Calculations on BaZn₂AlGe in I4mm, tetragonal with GGA-PBEsol yield a volume of 21.2 Å³ per atom.